Formula	Space group	Case	Method	Energy of substitution [eV]
monoclinic Cd5Hg3Se4Te4	Pm	substitutional Ag impurity at the Hg site (Ag_Hg) (site 1 of 3), 1 in 6	r2SCAN	0.7
Ga2Al2AsSb3	P-4m2	Zn substituting for Ga, 1 in 8	PBEsol	0.5
cubic Si8C7Ge	F-43m	substitutional B impurity at the C site (B_C) (site 2 of 2), 1 in 28	MACE-MPA-0 (machine-learned potential)	0.4
monoclinic CdHg2S2Se	C2	substitutional Sb impurity at the Se site (Sb_Se), 1 in 4	r2SCAN+D3(BJ)-ATM	1.3